Simulation summary

Task: estimate the transition-state theory on r2SCAN+rVV10 result for bis(cyclopentadienyl)dihydridomolybdenum adsorbed on a full inhibitor layer of acetylacetone (enol) (bound by Hacac + OH* → C5H7O2* + H2O; 3.6 per nm²) on amorphous Al₂O₃ with 7.2 OH/nm² (1.11 nm² cell, gas at 10 Pa) (remark: not checked against measurements; one patch of a glass that a learned potential made; the slab has a lower form; with estimated vibrations).
Answer: log10 of the equilibrium fractional coverage by the intact molecule, ignoring reactions (250 °C) -7.8

Q: What does transition-state theory on r2SCAN+rVV10 give for bis(cyclopentadienyl)dimethylhafnium adsorbed on a full inhibitor layer of aniline (bound by aniline → C6H6N* + ½ H2; 2.0 per nm²), less one molecule per cell, on clean (110) facet of W (1.48 nm² cell, gas at 10 Pa) (remark: not checked against measurements; with estimated vibrations)?
A: The log10 of the equilibrium fractional coverage by the intact molecule, ignoring reactions (250 °C) is 0.0.

Q: What does transition-state theory on rev-vdW-DF2//r2SCAN+rVV10 give for MoCl5 adsorbed on a full inhibitor layer of (dimethylamino)trimethylsilane (bound by SiMe3(NMe2) + H* → SiC3H9* + C2H7N; 2.8 per nm²), less one molecule per cell, on amorphous SiO₂ with 4.1 OH/nm² (1.45 nm² cell, gas at 10 Pa) (remark: not checked against measurements; one patch of a glass that a learned potential made; the slab has a lower form; with estimated vibrations)?
A: The log10 of the equilibrium fractional coverage by the intact molecule, ignoring reactions (400 °C) is -9.2.

Task: estimate the transition-state theory on ωB97M-V//r2SCAN+rVV10 result for tetrakis(ethylmethylamido)hafnium adsorbed on a full inhibitor layer of acetylacetone (enol) (bound by Hacac + OH* → C5H7O2* + H2O; 3.3 per nm²), less one molecule per cell, on amorphous HfO₂ with 6.7 OH/nm² (1.19 nm² cell, gas at 10 Pa) (remark: not checked against measurements; crowded by its periodic images; one patch of a glass that a learned potential made; with estimated vibrations).
Answer: log10 of the equilibrium fractional coverage by the intact molecule, ignoring reactions (250 °C) -6.6

Task: estimate the transition-state theory on HSE06-D3(BJ)//r2SCAN+rVV10 result for (cyclopentadienyl)tris(dimethylamido)hafnium adsorbed on β-Si₃N₄(0001) slab carrying 6.0 OH and 6.0 NH surface groups per nm² (1.50 nm² cell, gas at 10 Pa) (remark: not checked against measurements; the slab has a lower form).
Answer: log10 of the equilibrium fractional coverage by the intact molecule, ignoring reactions (250 °C) -8.4

Q: What does transition-state theory on optB88-vdW//r2SCAN+rVV10 give for tricarbonyl(trimethylenemethane)ruthenium adsorbed on a full inhibitor layer of trimethoxy(propyl)silane (bound by Si(nPr)(OMe)3 → SiC5H13O2* + CH2O* + ½ H2; 2.0 per nm²) on clean (110) facet of Mo (1.54 nm² cell, gas at 10 Pa) (remark: not checked against measurements; with estimated vibrations)?
A: The log10 of the equilibrium fractional coverage by the intact molecule, ignoring reactions (250 °C) is -6.4.

Q: What does transition-state theory on rev-vdW-DF2//r2SCAN+rVV10 give for tetrakis(dimethylamido)molybdenum adsorbed on hydroxylated monoclinic ZrO2(-111), with 4.5 bridging OH per nm² (1.33 nm² cell, gas at 10 Pa) (remark: not checked against measurements; includes a rearrangement of the surface)?
A: The log10 of the equilibrium fractional coverage by the intact molecule, ignoring reactions (250 °C) is -10.5.

Q: What does transition-state theory on r2SCAN+rVV10 give for tricarbonyl(2,3-dimethylbutadiene)ruthenium adsorbed on a full inhibitor layer of acetic acid (bound by AcOH → C2H3O2* + ½ H2; 5.6 per nm²) on bare TiN(100) slab (1.78 nm² cell, gas at 10 Pa) (remark: not checked against measurements; its electronic state is in doubt; with estimated vibrations)?
A: The log10 of the equilibrium fractional coverage by the intact molecule, ignoring reactions (250 °C) is -11.0.

Task: estimate the transition-state theory on rev-vdW-DF2//r2SCAN+rVV10 result for HfCl4 adsorbed on a full inhibitor layer of ethanol (bound by EtOH → C2H5O* + H*; 5.1 per nm²), less one molecule per cell, on bare C54-TiSi2(001) (1.57 nm² cell, gas at 10 Pa) (remark: not checked against measurements; the slab has a lower form; with estimated vibrations).
Answer: log10 of the equilibrium fractional coverage by the intact molecule, ignoring reactions (250 °C) -8.7

Task: estimate the transition-state theory on r2SCAN+rVV10 result for acetylacetone (enol) adsorbed on Si(100)-2×1:H, with a single H on every dimer atom (1.18 nm² cell, gas at 10 Pa) (remark: not checked against measurements).
Answer: log10 of the equilibrium fractional coverage by the intact molecule, ignoring reactions (250 °C) -9.9

Task: estimate the transition-state theory on optB88-vdW//r2SCAN+rVV10 result for tetrakis(ethylmethylamido)hafnium adsorbed on a full inhibitor layer of acetylacetone (enol) (bound by Hacac → C5H7O2* + ½ H2; 2.5 per nm²) on clean (0001) facet of Ru (1.57 nm² cell, gas at 10 Pa) (remark: not checked against measurements; with estimated vibrations).
Answer: log10 of the equilibrium fractional coverage by the intact molecule, ignoring reactions (250 °C) -3.8

Task: estimate the transition-state theory on rev-vdW-DF2//r2SCAN+rVV10 result for butanethiol adsorbed on clean (100) facet of Cu (1.01 nm² cell, gas at 10 Pa) (remark: this method missed its lab check on desorption).
Answer: log10 of the equilibrium fractional coverage by the intact molecule, ignoring reactions (250 °C) -4.0